Calculated properties

Q: What does r2SCAN ΔSCF on r2SCAN+rVV10 geometries give for a surface Si atom (bonded to 4 O; 2.1 Å below the surface's top heavy atom; one of 2 alike) of amorphous SiO2 with a surface Si-CH3 density of 4.1 nm⁻² (remark: its lab check passed, but had no case like this; one small patch, and a learned potential made the glass)?
A: The core-level Si 2p3/2 binding energy (from the vacuum level, calibrated to one measured line) is 108.08 eV, the core-level Si 2p3/2 binding-energy shift (relative to the substrate's own line) is -0.01 eV, the initial-state part of the Si 2p3/2 shift (relative to the substrate's own line) is -0.17 eV and the final-state (screening) part of the Si 2p3/2 shift (relative to the substrate's own line) is 0.16 eV.

Q: What does HSE06 ΔSCF on r2SCAN+rVV10 geometries give for a surface Si atom (bonded to Cl and 2 Si, and to C of the adsorbate; 1.8 Å below the adsorbate-free surface's top heavy atom) beside reacted CF3COOH (inserted into a surface Si-Si bond) on chlorine-passivated Si(100)-2×1 surface with a single Cl on every dimer atom (coverage 0.85 × 10¹⁴ cm⁻²) (remark: other products may be lower)?
A: The core-level Si 2p3/2 binding energy (from the vacuum level of the adsorbate-free surface, calibrated to one measured line) is 106.21 eV and the core-level Si 2p3/2 binding-energy shift (relative to the substrate's own line) is 1.14 eV.

Q: What does RPBE ΔSCF on r2SCAN+rVV10 geometries give for a surface Si atom (bonded to 4 Ni and Si, and to S of the adsorbate; level with the adsorbate-free surface's top heavy atom) beside intact adsorbed thiophene on bare NiSi(010), in the setting Pnma, whose b is the shortest axis (coverage 0.89 per nm²) (remark: its lab check passed, but had no case like this; the thin slab distorts; the surface is metastable, as it has a lower form)?
A: The core-level Si 2p3/2 binding energy (from the Fermi level, calibrated to one measured line) is 99.66 eV and the core-level Si 2p3/2 binding-energy shift (relative to the substrate's own line) is -0.01 eV.